{"compound": "tetragonal La2YSb2", "space_group": "P4/mbm, tetragonal", "method": "DFT (PBEsol)", "volume per atom [Å^3/atom]": 30.3}
{"compound": "cubic K2TiRuO6", "space_group": "Fm-3m, cubic", "system": "neutral V_K center, cell size N_atoms = 40", "method": "PBEsol+DMFT", "largest screened d-shell local moment in the paramagnetic phase [μ_B]": 0.460, "maximum short-time (τ = 0) d-shell moment [μ_B]": 1.769}
{"compound": "trigonal GaPbIO6", "space_group": "P312, trigonal", "method": "DFT (PBEsol)", "m_e* [m0]": 0.48}
{"compound": "cubic IrPtGe", "space_group": "F-43m, cubic", "method": "r2SCAN meta-GGA", "a-axis length [Å]": 5.769}
{"compound": "trigonal SrScPt2Ga2", "space_group": "P-3m1, trigonal", "method": "PET-OMat-S (machine-learned potential)", "minimum optical phonon frequency ω_min at the Γ point (imaginary modes negative) [cm-1]": 59.01}
{"compound": "cubic WSTe", "space_group": "F-43m, cubic", "system": "As_S center, 1 in every 16 substituted", "method": "r2SCAN meta-GGA", "remark": "doubtful: the cells may differ in a second way, such as a distortion that only some of them made, so their differences needn't come from the stated change", "a-axis length [Å]": 10.30, "per-atom volume change ΔV/V_0 [%]": 0.430}
{"compound": "Sn3Ge3Si", "space_group": "Cm", "system": "neutral Sn vacancy (site 5 of 6), 42-atom cell, from the pure elements", "method": "rev-vdW-DF2", "remark": "doubtful: it includes the strain energy of another functional's geometry", "E_form [eV]": 1.10}
{"compound": "rhombohedral Y2VIr3", "space_group": "R-3m, rhombohedral", "system": "Ta_V center, 1 in every 4 substituted", "method": "r2SCAN meta-GGA", "density of states within about 0.4 eV of the Fermi energy [states/eV per atom]": 0.542}
{"compound": "Pd14AuBi", "space_group": "P4/mmm", "system": "neutral H interstitial, 32-atom cell, from the pure elements", "method": "AM05", "remark": "doubtful: it includes the strain energy of another functional's geometry", "E_form [eV]": -0.38}
{"compound": "CaPb2Br6", "system": "Se_Br center (next to 3 Pb) in a sheet, 1 in every 18 substituted", "method": "HISS", "theoretical largest eigenvalue gap in the neighborhood of the Fermi level [eV]": 2.400, "theoretical highest occupied to lowest unoccupied eigenvalue gap [eV]": 1.534, "cell spin magnetic moment [μ_B]": 1, "max. atomic spin moment m_s [μ_B]": 0.607}
{"compound": "monoclinic Zn4Sn3SiP8", "space_group": "C2, monoclinic", "method": "HSE06 hybrid DFT", "formation enthalpy [eV per atom]": -0.27}
{"compound": "Ca2Zn7Al", "space_group": "P-4m2", "method": "r2SCAN meta-GGA", "density of states within about 0.4 eV of the Fermi energy [states/eV per atom]": 0.422}
{"compound": "Ti2Co2Al", "space_group": "P4/mbm", "system": "(100) surface, 10.1 Å film", "method": "r2SCAN meta-GGA", "vacuum work function [eV]": 3.66}
{"compound": "rhombohedral Pd3Tl2SeS", "space_group": "R3m, rhombohedral", "method": "DFT (PBEsol)", "formation enthalpy [eV per atom]": -0.37}
{"compound": "Cu2HgSnS4", "space_group": "I-42m", "system": "Ni substituting for Cu, 1 in 8", "method": "GAM", "cell spin magnetic moment [μ_B]": 1.075, "max. atomic spin moment m_s [μ_B]": 0.768}
{"compound": "rhombohedral Ca3MoO6", "space_group": "R-3, rhombohedral", "system": "vanadium substitutional on Mo (site 2 of 2), 1 in every 4 substituted", "method": "r2SCAN meta-GGA", "cell spin magnetic moment [μ_B]": 1, "max. atomic spin moment m_s [μ_B]": 0.160}
{"compound": "trigonal Hf2ZrSiC4", "space_group": "P3m1, trigonal", "method": "r2SCAN meta-GGA", "formation enthalpy [eV per atom]": -0.35}
{"compound": "tetragonal SrPt2Cd4", "space_group": "P4_2/mnm, tetragonal", "system": "neutral V_Sr center, 28-atom supercell, referenced to the pure elements", "method": "DFT (PBEsol)", "E_form [eV]": 3.75}
{"compound": "tetragonal BaCaGa", "space_group": "P4/nmm, tetragonal", "system": "neutral Ca_i center, 24-atom supercell, referenced to the pure elements", "method": "DFT (PBEsol)", "E_form [eV]": 0.28}
{"compound": "tetragonal Ba4P2S", "space_group": "I4_1/amd, tetragonal", "method": "r2SCAN meta-GGA", "theoretical largest eigenvalue gap in the neighborhood of the Fermi level [eV]": 1.350, "theoretical highest occupied to lowest unoccupied eigenvalue gap [eV]": 1.350}
{"compound": "monoclinic Sc10BC", "space_group": "C2/m, monoclinic", "method": "PET-MAD-S 1.6 (machine-learned potential)", "remark": "doubtful: the cell and its end members may not have kept one structure", "enthalpy of mixing ΔH_mix from the R-3m end members Sc5C and Sc5B [meV atom⁻¹]": 4.759}
{"compound": "(110)-oriented tetragonal IrNiCu2 surface", "space_group": "P4mm, tetragonal", "system": "thickness t = 5.5 Å", "method": "r²SCAN+rVV10", "density of states within about 0.2 eV of the Fermi energy [states/eV per atom]": 1.174}
{"compound": "La6Ag5Al", "system": "(010) film, t_film ≈ 8 Å, surface ∥ parent {110}_cubic, outermost Ag → Mg", "method": "PBEsol+D3(BJ)", "vacuum work function [eV]": 3.45}
{"compound": "AlB2-type UB2", "method": "r²SCAN-L", "density of states within about 0.4 eV of the Fermi energy [states/eV per atom]": 1.035}
{"compound": "CdZn3S2Te2", "space_group": "P-4m2", "system": "As substituting for S, 1 in 8", "method": "mBEEF", "remark": "doubtful: it includes the strain energy of another functional's geometry", "substitution energy E_sub [eV]": 2.03}
{"compound": "Pb3SnSe2Te2", "space_group": "P1", "system": "As substituting for Te (next to 4 Pb and 2 Sn), 1 in 8", "method": "DFT (PBEsol)", "substitution energy E_sub [eV]": 0.91}
{"compound": "rhombohedral Sb2Se2Te", "space_group": "R3m, rhombohedral", "system": "As_Se center (6-fold site), 1 in every 14 substituted", "method": "r²SCAN+D3(BJ)-ATM", "substitution energy E_sub [eV]": 1.09}
{"compound": "Sc5GeTe5", "space_group": "C2/m", "method": "SG4", "remark": "doubtful: it includes the strain energy of another functional's geometry", "formation enthalpy [eV per atom]": -1.16}
{"compound": "monoclinic NbW3Ni4Ge4", "space_group": "Pm, monoclinic", "method": "WC", "remark": "doubtful: it includes the strain energy of another functional's geometry", "formation enthalpy [eV per atom]": -0.18}
{"compound": "(100)-oriented monoclinic Co2Cu5 surface", "space_group": "C2/m, monoclinic", "system": "thickness t = 8.2 Å", "method": "PBEsol+DMFT", "largest screened d-shell local moment in the paramagnetic phase [μ_B]": 1.459, "maximum short-time (τ = 0) d-shell moment [μ_B]": 1.779, "quasiparticle mass enhancement": 4.117}
{"compound": "Ga2B5P6Sb", "space_group": "R3m", "system": "neutral P vacancy (site 6 of 6), 42-atom cell, from the pure elements", "method": "optPBE-vdW", "remark": "doubtful: it includes the strain energy of another functional's geometry", "E_form [eV]": 0.93}
{"compound": "(10-10)-oriented trigonal Sc3RhCu2 surface", "space_group": "P-3m1, trigonal", "system": "thickness t = 11.8 Å", "method": "HSE06 hybrid DFT", "theoretical VBM–CBM gap [eV]": 0.00}